Computed values

formula; system; theory; B-O bond length of the newly formed bond in the product [Å]
α-cristobalite SiO2(101) terminated by 4.9 non-geminal single silanol groups per nm²; "reaction O-H* + O-BCl2* → (O)2BCl* + HCl (later ligand exchange; following O-H* + BCl3 → O-BCl2* + HCl; the grafted B is bonded to one O of the surface), slab model with a 1.63 nm² lateral cell"; r2SCAN+rVV10; 1.36